[r²SCAN+U] calcium bismuth nickel oxide (Ca₂BiNiO₆) [P2₁/m]: volume scaling exponent of the magnetic moment = 1.37, bulk modulus under hydrostatic loading = 130 GPa
[r2SCAN meta-GGA] AsC₂V₄ [Pnma]: zz component of the As electric-field-gradient tensor in its principal axis system = -4.73 ×10²¹ V/m², ηQ(As) = 0.74, absolute value of the nuclear quadrupole coupling constant of arsenic = 35.6 MHz, highest zero-field quadrupole resonance frequency of the As nuclei = 19.3 MHz
[r2SCAN meta-GGA] Ni-Ir-Sn compound NiIrSn₂ [Pnnm]: average volume per atom = 18 A^3/atom
[r²SCAN+U+rVV10] potassium chromium bromide (K₃CrBr₆) [P2₁/c]: average Bader volume per K atom = 21.7 Å³, average Bader volume per Cr atom = 10.2 Å³, average Bader volume per Br atom = 39.9 Å³